Computed values

According to DFT-PBE, Ge$_{5}$B$_{2}$O$_{7}$Te$_{6}$ (P1, #1) has a calculated band gap of 1.46 eV.
According to DFT-HSE06, TaMg$_{2}$LuO$_{6}$ (Cm, #8) has a calculated least direct gap of 4.06 eV, a density of 6.76 g/cm³ and an energy above competing phases of 167 meV/atom.
According to DFT-PBE, Mn$_{3}$Rb$_{2}$S$_{4}$ (Ibam, #72) has a calculated band gap of 1.25 eV.
According to DFT-HSE06, NiLiF$_{4}$ (P$\bar{4}$2$_{1}$m, #113) has a volume of 10.5 Å³ per atom.